HSE06 gives Ge on C's site in 3C-SiC (F-43m) (charge +2, 2 unpaired electrons) (remark: rough, as its electronic state depends on the k-points) a distance from Ge to Si (the nearest Si) of 2.22 Å, a stretching force constant between Ge and Si (the nearest Si) of 15.0 eV/Å², a distance from Ge to Si (the 2nd to 4th nearest Si) of 2.23 Å and a stretching force constant between Ge and Si (the 2nd to 4th nearest Si) of 11.7 eV/Å².